Calculations on Hf2TiV3In2C2 (space group No. 69) with PBEsol (remark: doubtful: the cell and its end members may not have kept one structure) yield a mixing enthalpy with respect to P4/mmm HfTi2InC and P4/mmm HfV2InC of 0.022 meV per atom. Calculations on Hf2Ti3VIn2C2 (space group No. 69) with HSE06 (remark: doubtful: the cell and its end members may not have kept one structure) yield a mixing enthalpy with respect to P4/mmm HfTi2InC and P4/mmm HfV2InC of -5.341 meV per atom.